Simulation summary

crystal & symmetry & theory & result \\
\hline
Ca₃GaO & Pm3̄m, No. 221 & vdW-DF3-opt1 & average DOS within approximately ±0.4 eV of the Fermi level 0.588 states/eV per atom \\
Ba₂Rh₄Ge₂AsP & Amm2, No. 38 & GGA-PBEsol & average DOS within approximately ±0.4 eV of the Fermi level 0.472 states/eV per atom; isotropic shear modulus μ (Hill approximation) 45.62 GPa; VRH-averaged elastic modulus E 115.4 GPa; highest zone-center phonon frequency of the computed cell 354.0 1/cm; alloy formation enthalpy from the I4mm parent compounds BaRh₂GeP and BaRh₂GeAs 1.843 meV per atom; polycrystalline Poisson's ratio ν (Hill average) 0.265 \\
moncheite (platinum ditelluride) & - & rev-vdW-DF2 & average DOS within approximately ±0.4 eV of the Fermi level 0.417 states/eV per atom; highest zone-center phonon frequency of the computed cell 166.0 1/cm \\
Ca6Pd2SbAu3 & Immm & OFR2 & average DOS within approximately ±0.4 eV of the Fermi level 0.416 states/eV per atom; alloy formation enthalpy from the Fm3̄m parent compounds Ca₂PdAu and Ca₂SbAu 22.10 meV per atom \\